Calculated properties

## Sn3S5Se, point defect Bi_S (site 2 of 2) in a sheet, 1 in 20
r²SCAN results
remark: doubtful
work function Φ: 5.71 eV

## NiCu2Al2, thin film exposing the (0001) face, about 10 Å thick (on the ordered crystal's own axes), with In for the outermost Al
HSE06 results
density of electronic states g(E) within roughly 0.2 eV on either side of the Fermi level: 0.367 states/eV per atom